Calculated properties

When Ag2CuSn [Pmm2] (+3% shear, axes [001] and [100]) is calculated with DFT-PBEsol, the average nearest-neighbor distance ⟨d_NN⟩ is 2.797 Å, the shortest Cu nearest-neighbour distance is 2.771 Å and the distance from Cu to its farthest first-shell neighbor is 2.950 Å. When mohite (dicopper tin trisulfide) (-2.4% axial strain along [010] at fixed cross-section) is calculated with DFT (LDA), the average nearest-neighbor distance ⟨d_NN⟩ is 2.251 Å, the shortest Sn nearest-neighbour distance is 2.384 Å and the distance from Sn to its farthest first-shell neighbor is 2.484 Å. We ran DFT-PBEsol on Ti2NiZn [P4/mmm] (at the lattice parameters of Ti2PtZn) and found that its average nearest-neighbor distance ⟨d_NN⟩ is 2.682 Å and its mean distance between the nickel site and the 14 closest atoms is 2.857 Å. When Sr2Ti2Sb2OF2 [I4/mmm] (+1.5% biaxial strain in (001), no Poisson relaxation) is calculated with DFT-PBE, the average nearest-neighbor distance ⟨d_NN⟩ is 2.461 Å, the shortest F nearest-neighbour distance is 2.520 Å and the distance from F to its farthest first-shell neighbor is 2.520 Å. We ran DFT-PBEsol on HfWTi3C5 [R3m] (+3% axial strain along [0001] at fixed cross-section) and found that its average nearest-neighbor distance ⟨d_NN⟩ is 2.192 Å, its shortest C nearest-neighbour distance is 2.177 Å and its distance from C to its farthest first-shell neighbor is 2.298 Å. We ran DFT-PBEsol on Ba3RhNbO7 [I4mm] (+2.4% biaxial strain in (100), no Poisson relaxation) and found that its average nearest-neighbor distance ⟨d_NN⟩ is 2.185 Å, its shortest O nearest-neighbour distance is 1.926 Å and its distance from O to its farthest first-shell neighbor is 2.090 Å. We ran DFT-PBE on LaNbO4 [I41/a] (+1.5% shear strain between [110] and [001]) and found that its average nearest-neighbor distance ⟨d_NN⟩ is 1.980 Å, its shortest Nb nearest-neighbour distance is 1.874 Å and its distance from Nb to its farthest first-shell neighbor is 1.876 Å. When HfMoN2 [P-6] (+3% axial strain along [0001] at fixed cross-section) is calculated with DFT-PBE, the average nearest-neighbor distance ⟨d_NN⟩ is 2.080 Å, the shortest Mo nearest-neighbour distance is 2.003 Å and the distance from Mo to its farthest first-shell neighbor is 2.219 Å. We ran DFT-PBEsol on WTa5Cr2N8 [Cm] (at the lattice parameters of WMo5Cr2N8) and found that its average nearest-neighbor distance ⟨d_NN⟩ is 2.098 Å and its mean distance between the tantalum site and the 6 closest atoms is 2.141 Å. When Pt2GeSi [Pmn2_1] (+1% biaxial strain in (010), no Poisson relaxation) is calculated with DFT-PBEsol, the average nearest-neighbor distance ⟨d_NN⟩ is 2.462 Å, the shortest Pt nearest-neighbour distance is 2.423 Å and the distance from Pt to its farthest first-shell neighbor is 3.056 Å. When Cs2Al2SO3 [R-3m] (+1.5% biaxial strain in (0001), no Poisson relaxation) is calculated with DFT-PBE, the average nearest-neighbor distance ⟨d_NN⟩ is 2.281 Å, the shortest S nearest-neighbour distance is 2.384 Å and the distance from S to its farthest first-shell neighbor is 2.384 Å. We ran DFT-PBE on GaAlSb2 [Cm] (+2% biaxial strain in (001), no Poisson relaxation) and found that its average nearest-neighbor distance ⟨d_NN⟩ is 2.853 Å, its shortest Al nearest-neighbour distance is 2.837 Å and its distance from Al to its farthest first-shell neighbor is 2.898 Å.